Simulation summary

rhombohedral Zn₂Cd₂SSe₃ (R3m) / r2SCAN+D3(BJ)+SOC / harmonic average of the effective mass of holes over crystal directions 0.299 mₑ
hexagonal Be₂Na₂SbAs (P6̄m2), 1/1 superlattice / DFT-r2SCAN / harmonic average of the effective mass of holes over crystal directions 0.305 mₑ / maximum zone-centre vibrational frequency of the computational cell 617.7 1/cm
Li2Be2PSb (P4mm) / DFT-PBEsol / harmonic average of the effective mass of holes over crystal directions 0.270 mₑ / G_VRH 27.09 GPa / Young's modulus E in the Hill approximation 69.48 GPa / C11 145.7 GPa / C12 5.78 GPa
monoclinic Ca₄Mg₂SbAsBi₂ (Cm) / DFT-r2SCAN / harmonic average of the effective mass of holes over crystal directions 0.228 mₑ
cubic ZnRbCsSe (F4̄3m) / WC / harmonic average of the effective mass of holes over crystal directions 0.880 mₑ / G_VRH 7.44 GPa / Young's modulus E in the Hill approximation 20.32 GPa / speed of sound (shear waves, polycrystal) 1.274 km s⁻¹ / θD from the mean sound velocity 133.4 K
triclinic Nb₅TaZr₂O₁₂ (P1) / DFT-r2SCAN / harmonic average of the effective mass of holes over crystal directions 2.646 mₑ / maximum zone-centre vibrational frequency of the computational cell 776.5 1/cm / mixing energy relative to ZrNb₃O₆ and ZrTa₃O₆ in the R3̄ structure -2.019 meV per atom
trigonal NaKPH (P3m1) / DFT-PBEsol / harmonic average of the effective mass of holes over crystal directions 1.020 mₑ / G_VRH 9.51 GPa / Young's modulus E in the Hill approximation 24.36 GPa / C11 46.47 GPa / C12 19.00 GPa
hexagonal AlYCO (P6₃mc) / DFT-PBEsol / harmonic average of the effective mass of holes over crystal directions 0.635 mₑ / G_VRH 103.4 GPa / Young's modulus E in the Hill approximation 255.8 GPa / C11 300.2 GPa / C12 80.39 GPa